When a substitutional Si impurity at the Al site (Si_Al) (site 2 of 4) in Al4Ga2AsSb5 [P3m1, trigonal] (site fraction 1/16) is calculated with vdW-DF3-opt1 (remark: doubtful: it includes the strain energy of another functional's geometry), the substitution energy E_sub is 1.32 eV.
We ran hybrid DFT (HSE06) on the Zr-V-Ir compound Zr2V3Ir [R-3m, rhombohedral] (remark: doubtful: the average over energy may be far from the value at the Fermi level itself, and can even change the other way) and found that its electronic density of states near the Fermi level (within about 0.4 eV) is 0.445 states/eV per atom.
When the (110) surface of Hf2Pd3Ag [P4mm] (4.8 Å film) is calculated with hybrid DFT (HSE06) (remark: doubtful), the WF is 4.02 eV.
We ran hybrid DFT (HSE06) on a neutral F vacancy (3-fold site) in Cs2SbOF5 [I4mm] (36-atom cell) and found that its theoretical occupied-unoccupied gap is 2.337 eV, its cell spin magnetic moment is 1 μB and its max. atomic spin moment m_s is 0.326 μB.
We ran TM on the Ti-Al compound TiAl3 [I4/mmm, tetragonal] and found that its electronic density of states near the Fermi level (within about 0.4 eV) is 0.376 states/eV per atom.
When Pb2Cd2PAs3 [C2, monoclinic] is calculated with WC, the enthalpy of formation is 0.09 eV atom⁻¹.
When CaCu4Al7Pb [P1] (far pair) is calculated with hybrid DFT (HSE06) (remark: doubtful: the cells may differ in a second way, such as a distortion that only some of them made, so their differences needn't come from the stated change), the electronic density of states near the Fermi level (within about 0.4 eV) is 0.235 states/eV per atom.
We ran DFT (r2SCAN) on a substitutional Sn impurity at the Ge site (Sn_Ge) in scandium nickel germanide (ScNi9Ge2) [P4/mmm, tetragonal] (site fraction 1/8) and found that its unit cell dimension a is 3.612 angstrom, its unit-cell parameter c is 10.66 angstrom, its average distance from the dopant site to its 12 nearest neighbors is 2.577 angstrom and its ΔV_atom/V_atom is 1.153 %.
When a neutral Rb-on-La antisite in Rb2LaBiSe4 [P2/m] (32-atom cell, from the pure elements) is calculated with hybrid DFT (HSE06) (remark: doubtful: it includes the strain energy of another functional's geometry), the formation energy E_f is 6.59 eV.
When a neutral vacancy on the H sublattice (V_H) in cesium aluminum hydride (CsAlH2) [Cmcm, orthorhombic] (64 atoms/cell) is calculated with hybrid DFT (HSE06), the theoretical largest gap near E_F is 1.412 eV, the theoretical occupied-unoccupied gap is 1.412 eV, the cell spin magnetic moment is 1 μB and the max. atomic spin moment m_s is 0.107 μB.
We ran DFT (r2SCAN) on the Ba-Sr-Ca compound Ba2SrCa [F-43m, cubic] and found that its unit cell dimension a is 9.650 angstrom.
We ran DFT-PBEsol on a neutral La antisite on the Rh site (La_Rh) in La-Rh-Cu compound LaRh2Cu4 [I4/mmm, tetragonal] (28 atoms/cell) and found that its electronic density of states near the Fermi level (within about 0.4 eV) is 0.662 states/eV per atom.
We ran GFN1-xTB (tight binding) on a substitutional Au impurity at the Ti site (Au_Ti) in corundum-type Ti2O3 [R-3c, rhombohedral] (with 25% gold) and found that its electronic density of states near the Fermi level (within about 0.4 eV) is 0.866 states/eV per atom.
When tungsten tin telluride (WSnTe4) [P1, triclinic] is calculated with r2SCAN+rVV10, the electronic density of states near the Fermi level (within about 0.4 eV) is 0.506 states/eV per atom, the arithmetic mean of the Voigt and Reuss shear moduli is 14.13 GPa, the E_VRH is 37.30 GPa and the ν (Hill average) is 0.320.
When a substitutional Br impurity at the O site (Br_O) (site 2 of 6) in scandium zirconium oxide (Sc3ZrO6) [P21/m, monoclinic] (site fraction 1/24) is calculated with BEEF-vdW, the electronic density of states near the Fermi level (within about 0.4 eV) is 0.130 states/eV per atom.
We ran DFT-PBEsol on Sc3AsSeS [Imm2, orthorhombic] and found that its electronic density of states near the Fermi level (within about 0.4 eV) is 0.445 states/eV per atom, its arithmetic mean of the Voigt and Reuss shear moduli is 57.03 GPa, its E_VRH is 142.8 GPa, its excess enthalpy over a mechanical mixture of Immm Sc3AsSe2 and Immm Sc3AsS2 is 3.825 meV/atom, its ν (Hill average) is 0.252 and its longitudinal sound velocity v_l (polycrystalline) is 6.044 km s⁻¹.
When a substitutional Au impurity at the Pt site (Au_Pt) in Ca-La-Pt compound CaLaPt4 [F-43m, cubic] (site fraction 1/16) is calculated with OFR2 (remark: doubtful: it includes the strain energy of another functional's geometry), the substitution energy E_sub is 0.56 eV.
When a (001) slab of Ni-Au-Zn compound NiAu2Zn2 [C2/m, monoclinic] (5.3-Å-thick slab) is calculated with DFT (LDA), the WF is 4.70 eV.
We ran DFT (r2SCAN) on Zn substituting for Be (11-fold site) in Be4B [P4/nmm] (6.25% Zn) and found that its unit cell dimension a is 3.398 angstrom, its unit-cell parameter c is 7.097 angstrom, its average distance from the dopant site to its 11 nearest neighbors is 2.274 angstrom and its ΔV_atom/V_atom is 4.364 %.
When the (11-20) surface of Rb2K2CdP2 [R-3m] (14.5 Å film) is calculated with DFT-PBEsol, the electron affinity χ is 2.27 eV.
We ran DFT-PBEsol on a (010) slab of CrIn2TeO8 [Cmmm, orthorhombic] (3.4-Å-thick slab) and found that its WF is 5.84 eV.
We ran DFT (r2SCAN) on tantalum germanide (Ta2Ge) [I4/mcm, tetragonal] and found that its unit cell dimension a is 6.191 angstrom, its unit-cell parameter c is 5.239 angstrom, its density is 14.37 g/cm^3, its average nearest-neighbour interatomic distance is 2.651 angstrom and its shortest nearest-neighbor distance is 2.619 angstrom.
We ran hybrid DFT (HSE06) on a neutral Ga interstitial (Ga_i) in Mg-In-Ga compound Mg6InGa5 [C2/m, monoclinic] (24 atoms/cell) and found that its electronic density of states near the Fermi level (within about 0.4 eV) is 0.312 states/eV per atom.
When Cd substituting for Hg (site 1 of 2) in CuHg2AlSe4 [I-4] (1 in 8) is calculated with revPBE0+SOC, the theoretical largest gap near E_F is 1.537 eV and the theoretical occupied-unoccupied gap is 1.537 eV.